Computed values

[r2SCAN] marcasite-type ruthenium diarsenide (Pnnm), (100) face, 13.6-Å-thick slab: theoretical energy band gap = 0.00 eV; vs experimental value: bulk RuAs2 (Pnnm): band gap 0.8 eV
[LDA] rhombohedral InAlBi2 (R-3m) (remark: doubtful: it includes the strain energy of another functional's geometry): E_form = 0.11 eV atom⁻¹
[PBE] hexagonal HfZr (P-6m2): lattice parameter a = 3.217 Å, lattice parameter c = 5.115 Å
[PBE] monoclinic K3GaP2 (C2/c): effective mass of electrons = 0.33 m₀
[HSE06] tetragonal NdOI (P4/nmm), nanosheet, thickness 1 layer: magnetic moment = 1.00 Bohr magnetons per atom
[PBEsol] orthorhombic TaNbP2 (Pmm2), (110) face, 3.5-Å-thick slab: WF = 4.34 eV
[PBE] monoclinic aluminum metaphosphate (Cc): mean nearest-neighbour (NN) distance of aluminum for a coordination number of 6 = 1.906 Å
[PET-OMAD-S (machine-learned potential)] orthorhombic In2Ga2AlAs5 (Imm2): lowest Γ-point phonon frequency excluding acoustic modes (imaginary reported as negative) = 42.87 cm^-1